According to HSE, InGa$_{5}$NP$_{4}$As (R3, #146) has a directionally averaged hole effective mass (harmonic mean) of 0.267 m_0 and an excess enthalpy over a mechanical mixture of R3 In$_{6}$NP$_{4}$As and R3 Ga$_{6}$NP$_{4}$As of 2.814 meV per atom.
At the r²SCAN+D3(BJ) level, a two-dimensional structure of WMo$_{4}$S$_{10}$ (Cm, #8) (2 layers) shows a directionally averaged hole effective mass (harmonic mean) of 1.010 m_0.
According to DFT-LDA, CaPdO3 (P6322) (remark: doubtful) has a directionally averaged hole effective mass (harmonic mean) of 2.785 m_0.
At the SG4 level, Sc$_{2}$TeSeCl$_{2}$ (C2/c, #15) (remark: doubtful) shows a directionally averaged hole effective mass (harmonic mean) of 0.424 m_0.
At the r²SCAN level, ZnHg$_{2}$In$_{3}$P$_{3}$S$_{3}$ (Cm, #8) shows a directionally averaged hole effective mass (harmonic mean) of 0.207 m_0 and an excess enthalpy over a mechanical mixture of R3m HgInPS and R3m ZnInPS of -5.347 meV per atom.
According to GGA-PBEsol, Cs2SrSnGeSe4 (Cm) (remark: doubtful) has a directionally averaged hole effective mass (harmonic mean) of 0.479 m_0.
According to r²SCAN+D3(BJ), a sheet of Bi5SbS2Te7 (Cm) (1 layer) has a directionally averaged hole effective mass (harmonic mean) of 0.567 m_0.
At the r²SCAN level, Al5P2AsSb2 (Imm2) shows a directionally averaged hole effective mass (harmonic mean) of 0.320 m_0.
At the GGA-PBEsol level, Mg$_{6}$S$_{5}$Se (C2/m, #12) shows a directionally averaged hole effective mass (harmonic mean) of 0.464 m_0, a shear modulus (VRH average) of 52.61 GPa, an E$_{Hill}$ of 128.1 GPa, a Poisson's ratio from the Hill-averaged bulk and shear moduli of 0.217 and a longitudinal wave velocity of the polycrystalline aggregate of 6.986 km s⁻¹.
According to rVV10, a sheet of HfPt4S4Se6 (Cm) (2 layers) has a directionally averaged hole effective mass (harmonic mean) of 0.806 m_0.
At the rMS-RPBEl level, Ba$_{3}$Sr$_{3}$BiSb$_{2}$Cl$_{3}$ (Cm, #8) shows a directionally averaged hole effective mass (harmonic mean) of 0.623 m_0.
According to SG4, Ga$_{5}$PAs$_{3}$Sb (Cm, #8) (remark: doubtful: the gap is so narrow that the bands may be inverted) has a directionally averaged hole effective mass (harmonic mean) of 0.061 m_0.